Relaxed structures from a DFT study of Si on P's site at the In core of the 90° Shockley partial in InP (F-43m)

They can include metastable forms and reference structures, such as a clean host or a free molecule. Learned potentials proposed many of the starting structures, and made any amorphous part.

The defect in the dipole's cell (In288P287Si, charge -1), relaxed in r2SCAN:
576
Lattice="20.4103 -20.5032 0.021 22.9027 20.5032 -0.0398 0 0 16.707" pbc="T T T"
P 11.423 -10.677 0.029
P 21.137 -7.26 0.002
P 28.302 -7.268 0.001
In 8.963 -6.357 0.006
In 23.545 -6.398 0
In 30.701 -6.436 0.022
P 30.781 -3.868 0.009
P 37.69 -3.932 -0.001
P 8.842 -3.808 0.032
P 16.498 -3.841 -0.003
P 23.697 -3.836 -0.004
In 3.957 -2.978 0.003
In 18.935 -2.986 0
P 19.371 -0.451 -0.007
In 1.102 0.427 0.005
In 8.178 0.407 0.031
P 36.876 2.934 -0.007
P 22.075 2.991 -0.01
In 17.374 3.896 -0.007
In 24.49 3.869 -0.013
P 17.442 6.441 0.004
P 24.602 6.423 -0.006
P 31.885 6.36 0.04
In 19.832 7.281 -0.005
In 27.022 7.273 -0.001
In 34.31 7.25 -0.003
P 12.647 9.787 -0.014
P 19.842 9.832 0.003
P 27.057 9.832 -0.007
In 15.041 10.621 0.032
In 22.238 10.695 -0.01
In 29.478 10.697 0.004
P 22.184 13.252 -0.015
P 29.445 13.255 -0.019
In 17.391 14.022 -0.004
In 24.591 14.108 -0.024
P 24.444 16.663 -0.035
In 19.637 17.492 -0.032
P 3.52 -0.438 0.068
In 31.867 3.784 0.114
P 15.005 13.171 0.088
In 14.544 0.587 0.191
In 33.183 -3.09 0.287
P 33.929 -0.619 0.901
In 12.048 0.584 1.452
P 36.001 -0.631 1.742
P 12.755 -3.716 1.924
In 12.675 -6.293 2.028
P 30.052 -0.499 2.006
In 25.391 0.448 1.991
In 40.843 0.449 2.04
P 11.424 3.033 2.008
In 6.753 3.896 2.031
In 13.785 3.934 2.045
In 9.063 7.275 2.027
P 22.832 20.058 2.048
P 17.62 -17.506 2.089
In 20.033 -16.647 2.095
P 19.91 -14.092 2.092
P 27.078 -14.058 2.066
In 15.031 -13.263 2.098
In 22.317 -13.238 2.091
P 15.038 -10.685 2.094
P 22.284 -10.681 2.088
P 29.446 -10.683 2.076
In 31.857 -9.906 2.087
In 10.221 -9.757 2.116
In 17.464 -9.821 2.095
In 24.683 -9.821 2.087
P 31.843 -7.365 2.092
P 17.52 -7.256 2.1
P 24.72 -7.265 2.085
P 10.235 -7.176 2.102
In 19.944 -6.402 2.093
In 27.12 -6.424 2.084
P 27.229 -3.864 2.075
P 5.22 -3.808 2.106
P 20.107 -3.842 2.099
In 36.511 -3.144 2.101
In 22.527 -2.966 2.081
In 29.624 -3.04 2.094
In 7.655 -2.918 2.143
In 15.277 -2.932 2.058
P 15.906 -0.443 2.116
P 22.953 -0.425 2.059
In 4.782 0.427 2.129
In 18.277 0.423 2.106
P 4.388 2.978 2.07
P 18.507 2.981 2.081
P 25.712 2.995 2.063
In 35.546 3.721 2.081
In 28.165 3.83 2.072
In 20.898 3.854 2.082
P 35.51 6.314 2.072
P 21.007 6.411 2.085
P 28.246 6.396 2.082
P 13.839 6.47 2.08
In 30.68 7.248 2.132
In 16.243 7.257 2.093
In 23.407 7.283 2.084
P 16.245 9.804 2.115
P 23.439 9.842 2.082
P 30.709 9.827 2.095
In 18.635 10.659 2.093
In 25.851 10.705 2.08
P 18.584 13.212 2.094
P 25.815 13.265 2.071
In 20.971 14.085 2.076
In 28.236 14.136 2.071
P 20.83 16.641 2.059
In 23.219 17.511 2.051
In 34.224 -6.545 2.222
P 7.234 -0.376 2.253
P 33.034 2.884 2.252
P 34.163 -4.005 2.408
In 32.353 0.417 2.652
P 12.315 -0.418 3.852
In 28.833 0.431 4.038
In 37.082 0.424 3.993
In 11.647 -2.888 4.086
P 26.45 -0.438 4.13
P 39.557 -0.439 4.056
P 14.923 2.969 4.119
P 36.848 2.966 4.15
P 7.873 3.106 4.141
In 39.287 3.84 4.13
In 10.266 3.931 4.107
P 10.254 6.476 4.118
P 24.432 16.651 4.142
In 19.632 17.524 4.133
P 21.225 -17.518 4.181
In 23.628 -16.661 4.183
P 16.275 -14.104 4.18
P 23.503 -14.105 4.179
In 25.898 -13.251 4.172
In 18.696 -13.245 4.179
P 11.424 -10.68 4.195
P 18.677 -10.686 4.178
P 25.851 -10.697 4.174
In 28.249 -9.876 4.168
In 13.836 -9.763 4.173
In 21.09 -9.829 4.176
P 21.142 -7.271 4.175
P 28.248 -7.332 4.174
P 13.864 -7.181 4.152
In 30.66 -6.597 4.187
In 16.312 -6.363 4.183
In 23.545 -6.402 4.172
In 9.039 -6.232 4.194
P 30.641 -4.072 4.166
P 37.697 -3.907 4.204
P 16.435 -3.8 4.19
P 23.692 -3.846 4.167
P 9.07 -3.628 4.199
In 3.938 -2.99 4.183
In 18.9 -2.965 4.178
In 26.094 -2.985 4.162
P 3.533 -0.446 4.174
P 19.365 -0.433 4.234
In 1.132 0.433 4.15
In 14.711 0.394 4.192
In 21.793 0.438 4.176
P 22.09 2.989 4.165
P 29.359 2.95 4.183
In 17.31 3.826 4.162
In 24.505 3.861 4.154
P 17.409 6.387 4.18
P 24.619 6.423 4.165
P 31.881 6.355 4.244
In 19.803 7.248 4.172
In 34.312 7.24 4.164
In 12.651 7.281 4.168
In 27.038 7.288 4.166
P 12.639 9.823 4.174
P 19.829 9.805 4.177
P 27.084 9.856 4.165
In 15.048 10.608 4.211
In 22.225 10.678 4.171
In 29.508 10.743 4.175
P 22.175 13.236 4.164
P 29.512 13.322 4.159
In 17.392 14.04 4.188
In 24.58 14.096 4.158
In 31.851 3.778 4.333
P 15.024 13.149 4.264
In 8.354 0.584 4.381
In 32.927 -3.128 4.488
P 32.255 -0.638 5.128
In 10.839 0.579 5.659
P 30.176 -0.633 5.949
P 36.119 -0.504 6.138
In 40.814 0.433 6.146
In 29.584 -3.127 6.239
In 25.362 0.463 6.246
P 11.429 3.033 6.173
In 20.889 3.84 6.249
In 13.819 3.85 6.223
In 28.131 3.861 6.245
P 13.834 6.41 6.238
In 9.064 7.271 6.219
P 25.806 13.247 6.244
In 20.972 14.093 6.249
In 28.224 14.113 6.246
P 20.826 16.652 6.224
In 23.215 17.523 6.225
P 22.84 20.074 6.191
P 17.596 -17.518 6.262
In 20.016 -16.66 6.266
P 19.899 -14.102 6.27
P 27.078 -14.064 6.273
In 15.072 -13.219 6.268
In 22.308 -13.249 6.267
P 15.054 -10.655 6.257
P 22.275 -10.69 6.267
P 29.447 -10.683 6.26
In 31.851 -9.883 6.288
In 10.223 -9.761 6.282
In 17.479 -9.811 6.264
In 24.674 -9.83 6.26
P 17.532 -7.253 6.257
P 24.707 -7.275 6.264
P 31.843 -7.341 6.299
P 10.235 -7.179 6.279
In 27.108 -6.452 6.265
In 19.954 -6.402 6.261
In 12.673 -6.296 6.265
P 27.192 -3.897 6.262
P 5.198 -3.838 6.263
P 20.113 -3.847 6.253
P 12.743 -3.712 6.271
In 36.503 -3.052 6.277
In 22.532 -2.975 6.256
In 7.619 -2.924 6.259
In 15.247 -2.915 6.302
P 6.989 -0.433 6.314
P 22.959 -0.436 6.261
In 4.621 0.421 6.298
In 18.119 0.429 6.308
P 4.378 2.983 6.258
P 18.485 2.976 6.255
P 25.693 3.007 6.254
In 35.638 3.843 6.278
In 6.754 3.887 6.257
P 21.002 6.401 6.258
P 28.235 6.419 6.263
P 35.559 6.4 6.252
In 16.228 7.24 6.27
In 23.405 7.27 6.252
In 30.667 7.275 6.308
P 16.241 9.791 6.297
P 23.436 9.829 6.256
P 30.704 9.846 6.272
In 18.633 10.645 6.265
In 25.849 10.689 6.254
P 18.592 13.197 6.266
In 34.235 -6.535 6.368
P 15.66 -0.377 6.416
P 33.218 2.939 6.432
P 34.188 -3.99 6.486
In 33.842 0.464 6.823
P 10.57 -0.437 8.038
In 29.13 0.437 8.192
In 37.358 0.403 8.17
In 25.892 -13.204 8.347
P 25.87 -10.653 8.35
In 28.275 -9.824 8.346
P 13.896 -7.226 8.33
In 16.333 -6.392 8.35
P 8.843 -3.808 8.348
P 16.497 -3.84 8.342
P 23.697 -3.836 8.349
In 18.934 -2.985 8.348
In 26.102 -2.959 8.343
In 11.265 -2.914 8.273
P 19.37 -0.451 8.342
P 39.742 -0.455 8.28
P 26.646 -0.432 8.26
In 21.77 0.442 8.328
P 36.876 2.934 8.347
P 7.93 2.985 8.32
P 22.075 2.991 8.342
P 29.392 2.977 8.311
P 15.002 3.103 8.334
In 10.291 3.889 8.273
In 17.376 3.897 8.348
In 24.49 3.869 8.34
In 39.29 3.855 8.324
P 10.253 6.44 8.3
P 24.602 6.423 8.347
In 12.654 7.243 8.325
In 19.832 7.281 8.349
In 34.31 7.251 8.344
P 12.647 9.787 8.339
P 27.057 9.832 8.349
In 22.238 10.695 8.344
P 22.183 13.252 8.338
P 29.445 13.255 8.344
In 17.391 14.022 8.35
In 24.59 14.107 8.335
P 24.441 16.662 8.31
In 19.636 17.492 8.323
P 21.212 -17.519 8.356
In 23.611 -16.655 8.359
P 16.278 -14.09 8.362
P 23.506 -14.094 8.355
In 18.699 -13.235 8.361
P 11.422 -10.676 8.371
P 18.674 -10.674 8.359
In 13.843 -9.793 8.352
In 21.088 -9.82 8.356
P 21.137 -7.26 8.356
P 28.302 -7.268 8.355
In 8.962 -6.357 8.379
In 23.545 -6.398 8.354
In 30.701 -6.436 8.377
P 30.781 -3.868 8.363
P 37.69 -3.932 8.353
In 3.954 -2.98 8.362
P 3.519 -0.439 8.416
In 1.102 0.427 8.353
In 8.177 0.404 8.393
P 17.442 6.442 8.357
P 31.885 6.361 8.393
In 27.023 7.273 8.354
P 19.842 9.832 8.357
In 15.041 10.621 8.385
In 29.478 10.697 8.366
P 15.005 13.171 8.441
In 31.867 3.785 8.467
In 33.183 -3.09 8.642
In 14.54 0.587 8.55
P 33.93 -0.618 9.256
In 12.053 0.585 9.83
P 36.002 -0.631 10.097
P 12.774 -3.707 10.285
In 25.389 0.447 10.344
P 17.62 -17.506 10.442
In 20.032 -16.647 10.447
P 19.909 -14.092 10.446
P 27.079 -14.063 10.42
In 22.316 -13.238 10.443
P 15.035 -10.684 10.448
P 22.283 -10.68 10.441
P 29.446 -10.684 10.43
In 31.857 -9.906 10.441
In 17.46 -9.819 10.448
In 24.683 -9.821 10.442
P 31.843 -7.366 10.446
P 24.72 -7.265 10.44
In 19.941 -6.401 10.446
In 27.119 -6.423 10.438
In 12.662 -6.283 10.383
P 27.228 -3.864 10.429
P 5.212 -3.805 10.445
P 20.103 -3.841 10.45
In 22.524 -2.966 10.433
In 29.623 -3.04 10.448
In 15.28 -2.929 10.406
P 30.052 -0.499 10.36
P 22.951 -0.426 10.411
In 40.845 0.449 10.393
P 4.38 2.989 10.423
P 11.425 3.037 10.363
P 18.511 2.983 10.435
P 25.711 2.994 10.415
In 35.545 3.723 10.434
In 28.164 3.828 10.426
In 6.753 3.888 10.387
In 13.787 3.936 10.4
In 20.9 3.855 10.436
P 35.508 6.317 10.422
P 21.007 6.412 10.439
P 28.245 6.393 10.435
P 13.84 6.473 10.434
In 9.062 7.274 10.382
In 16.245 7.259 10.446
In 23.406 7.283 10.438
P 23.438 9.841 10.436
In 18.636 10.66 10.447
In 25.85 10.705 10.437
P 18.585 13.213 10.448
P 25.816 13.264 10.426
In 20.972 14.086 10.43
In 28.238 14.14 10.443
P 20.835 16.642 10.412
In 23.225 17.511 10.404
P 22.835 20.059 10.399
In 15.029 -13.261 10.452
In 10.222 -9.76 10.462
P 17.517 -7.254 10.454
P 10.234 -7.194 10.458
In 36.512 -3.144 10.456
In 7.657 -2.923 10.514
P 15.914 -0.44 10.468
In 4.77 0.441 10.479
In 18.281 0.424 10.458
In 30.678 7.247 10.486
P 16.245 9.806 10.469
P 30.709 9.822 10.451
In 34.224 -6.545 10.576
P 7.2 -0.371 10.589
P 33.034 2.884 10.605
P 34.164 -4.005 10.762
In 32.353 0.417 11.005
P 12.352 -0.418 12.211
In 37.084 0.426 12.346
In 11.606 -2.875 12.436
P 39.56 -0.439 12.41
In 28.832 0.43 12.392
P 21.221 -17.518 12.534
In 23.621 -16.653 12.536
P 16.274 -14.103 12.533
P 23.501 -14.099 12.532
In 25.9 -13.253 12.525
In 18.695 -13.244 12.532
P 11.421 -10.682 12.548
P 18.675 -10.684 12.531
P 25.852 -10.699 12.527
In 28.249 -9.876 12.522
In 13.83 -9.757 12.526
In 21.088 -9.828 12.53
P 21.139 -7.269 12.528
P 28.248 -7.332 12.528
P 13.857 -7.177 12.505
In 30.66 -6.597 12.541
In 16.304 -6.359 12.536
In 23.543 -6.402 12.525
In 9.042 -6.188 12.549
P 30.641 -4.072 12.52
P 16.436 -3.797 12.543
P 23.689 -3.845 12.52
In 3.951 -2.989 12.538
In 18.897 -2.965 12.531
In 26.092 -2.985 12.515
P 3.532 -0.442 12.529
P 26.448 -0.438 12.483
In 1.134 0.433 12.505
In 14.727 0.406 12.548
In 21.794 0.437 12.53
P 29.358 2.948 12.537
P 14.931 2.979 12.473
P 22.089 2.988 12.518
P 36.848 2.969 12.503
P 7.871 3.094 12.495
In 17.316 3.833 12.516
In 39.287 3.841 12.484
In 10.261 3.927 12.463
In 24.504 3.857 12.508
P 17.411 6.392 12.533
P 24.616 6.418 12.518
P 10.253 6.474 12.472
In 34.312 7.242 12.518
In 12.65 7.281 12.521
In 19.805 7.251 12.526
In 27.034 7.282 12.52
P 12.64 9.823 12.528
P 19.83 9.807 12.53
P 27.078 9.845 12.519
In 22.225 10.68 12.524
In 29.499 10.739 12.529
P 22.176 13.237 12.517
P 29.519 13.303 12.513
In 17.393 14.041 12.542
In 24.582 14.099 12.511
P 24.439 16.654 12.495
In 19.636 17.525 12.487
P 37.701 -3.906 12.558
Si 9.081 -3.594 12.554
P 19.368 -0.433 12.587
P 31.88 6.353 12.598
In 15.048 10.608 12.565
P 15.025 13.149 12.618
In 8.328 0.558 12.731
In 31.851 3.777 12.687
In 32.927 -3.127 12.842
P 32.254 -0.637 13.481
In 10.831 0.568 13.981
P 30.176 -0.633 14.303
P 36.12 -0.504 14.491
In 40.817 0.433 14.501
P 11.426 3.024 14.524
P 22.844 20.074 14.547
P 17.596 -17.517 14.616
In 20.016 -16.66 14.621
P 19.899 -14.102 14.624
P 27.079 -14.068 14.627
In 15.071 -13.217 14.622
In 22.308 -13.248 14.622
P 15.051 -10.653 14.609
P 22.274 -10.689 14.621
P 29.448 -10.684 14.613
In 31.852 -9.884 14.641
In 10.226 -9.765 14.644
In 17.476 -9.809 14.617
In 24.674 -9.83 14.613
P 17.529 -7.251 14.609
P 24.706 -7.275 14.616
P 10.236 -7.2 14.632
In 27.108 -6.452 14.618
In 19.951 -6.401 14.615
In 12.662 -6.286 14.618
P 27.191 -3.897 14.615
P 5.197 -3.831 14.629
P 20.109 -3.846 14.608
P 12.764 -3.706 14.616
In 29.584 -3.127 14.592
In 36.505 -3.052 14.63
In 22.529 -2.975 14.611
In 7.63 -2.917 14.593
P 22.958 -0.437 14.616
In 25.361 0.462 14.6
P 4.371 2.995 14.611
P 18.488 2.977 14.609
P 25.692 3.005 14.608
In 13.813 3.848 14.573
In 20.891 3.841 14.603
In 35.638 3.845 14.633
In 6.754 3.881 14.608
In 28.13 3.859 14.599
P 13.833 6.409 14.591
P 21.002 6.402 14.612
P 28.234 6.416 14.617
P 35.557 6.403 14.608
In 16.227 7.24 14.623
In 9.063 7.27 14.572
In 23.405 7.27 14.605
P 23.436 9.829 14.609
P 30.705 9.84 14.623
In 18.634 10.645 14.619
In 25.848 10.69 14.605
P 18.593 13.198 14.62
P 25.808 13.248 14.597
In 20.973 14.094 14.602
In 28.229 14.12 14.582
P 20.831 16.653 14.579
In 23.222 17.523 14.579
P 31.843 -7.342 14.653
In 34.235 -6.535 14.721
In 15.25 -2.917 14.662
P 6.964 -0.423 14.686
In 4.612 0.438 14.655
In 18.124 0.43 14.663
In 30.665 7.273 14.662
P 16.241 9.791 14.651
P 34.189 -3.99 14.839
P 15.672 -0.377 14.771
P 33.218 2.939 14.786
In 33.843 0.465 15.176
P 10.566 -0.439 16.372
In 29.13 0.437 16.546
In 37.358 0.403 16.524
In 11.263 -2.915 16.594
P 39.742 -0.455 16.634
P 26.646 -0.432 16.614
In 10.292 3.887 16.622
P 21.212 -17.52 16.711
In 23.611 -16.655 16.717
P 16.278 -14.09 16.715
P 23.506 -14.094 16.711
In 18.699 -13.235 16.714
In 25.892 -13.204 16.698
P 18.673 -10.674 16.711
P 25.87 -10.652 16.702
In 13.843 -9.794 16.707
In 21.087 -9.82 16.709
In 28.275 -9.824 16.699
P 13.897 -7.227 16.68
In 16.334 -6.393 16.705
In 26.102 -2.96 16.697
In 21.77 0.442 16.684
P 7.93 2.987 16.678
P 29.393 2.977 16.666
P 15 3.103 16.686
In 39.29 3.855 16.678
P 10.253 6.438 16.653
In 12.654 7.242 16.678
